Simulation summary

Calculations on Rh substituting for Ga (site 1 of 2) in gamma-GaSe (R3m) (1 in 14) with AK13 yield a total spin moment per cell of 2 Bohr magnetons and a largest local magnetic moment (spin contribution) of 1.106 Bohr magnetons.
With WC, we obtain for Br(O) in rocksalt SrO (Fm3̄m) (1 in 16) a calculated widest DOS gap near the Fermi level EF of 3.021 eV and a calculated electronic gap between occupied and empty levels of 0.000 eV. In experiments on undoped SrO (Fm-3m), the band gap is 5.77 eV.
With HSE06, we obtain for neutral Va(Se) (site 2 of 2) in monoclinic Cd₂ZnS₂Se (Cm) (24-atom cell, from the pure elements) an energy of formation of 2.68 eV.
Calculations on Y substituting for La in La2Ru2CGe2 (C2/m) (1 in 8) with r2SCAN+SOC (remark: doubtful: it includes the strain energy of another functional's geometry) yield a substitutional energy of 0.10 eV.